When YScTi₄Co₂ [Pm] (under 2.5 GPa pressure) is calculated with SOGGA11 (remark: doubtful: the average over energy may be far from the value at the Fermi level itself, and can even change the other way), the density of states within about 0.2 eV of the Fermi energy is 1.278 states/eV per atom. When scandium(III) telluride [Fddd] ((100) in-plane biaxial strain of +1.5%) is calculated with r2SCANh, the calculated bandgap energy is 0.8 eV. We ran r2SCAN meta-GGA on V₇Ru [I4/mmm] (-4.5% uniaxial deformation along [001], cell otherwise fixed) and found that its average nearest-neighbour interatomic distance is 2.513 Å, its minimum first-shell coordination distance d_min of V is 2.503 Å and its largest V–ligand distance in the first coordination shell is 2.977 Å. When Y₂Au₃Si [Pmm2] ((100) in-plane biaxial strain of +1.5%) is calculated with r2SCAN meta-GGA, the density of states within about 0.2 eV of the Fermi energy is 0.422 states/eV per atom and the mean biaxial stress (tension positive) is 3.743 GPa.